DFT results

According to PBEsol ΔSCF on r²SCAN+rVV10 geometries, a surface N atom (bonded to 2 Si, and to C of the adsorbate; 0.3 Å below the adsorbate-free surface's top heavy atom; one of 2 alike) beside intact adsorbed CoCp(CO)2 on pristine β-Si3N4(0001) (θ = 0.67 nm⁻²) (remark: its lab check passed, but had no case like this; the surface is metastable, as it has a lower form) has a binding energy Eb of the nitrogen 1s level with respect to the vacuum level of the surface without adsorbates (calibrated to one measured line) of 404.03 eV and a N 1s core-level shift with respect to the substrate line of 1.22 eV.